DFT results

| compound | system | functional | shortest C-Ru distance [Å] | Bader charge of the C solute [e] | Voronoi volume of the C solute [Å³] |
|---|---|---|---|---|---|
| interstitial C at the asymmetric 53° grain boundary (12 -10 -2 3)/(-4 -6 10 13) in hcp Ru | site no. 77 of 123 in order of increasing energy from a machine-learning potential, 0.77 solutes per nm² | r²SCAN | 1.91 | -0.76 | 9.3 |